First-principles data

formula	space group	functional	extinction coefficient k of the film at 633 nm	film refractive index at 633 nm
lithium orthotitanate	Cmcm	r²SCAN with the gap of HSE06, with independent particles	0.00	1.80
Re6Cs4S13	C2/c	r²SCAN+rVV10 with the gap of HSE06, with independent particles	0.00	2.90
CaPbTi2O6	Amm2	r²SCAN with the gap of HSE06, with independent particles	0.00	2.27
BaSrPb2O6	Pmc21	r²SCAN with the gap of HSE06, with independent particles	0.59	2.74
BaMo2O12P2	P2_1/c	r²SCAN with the gap of HSE06, with independent particles	0.00	1.95
Mg2Ge3O8	C2/m	r²SCAN+rVV10 with the gap of HSE06, with independent particles	0.00	1.80
MoSc2O6	P321	r²SCAN with the gap of HSE06, with independent particles	0.00	2.40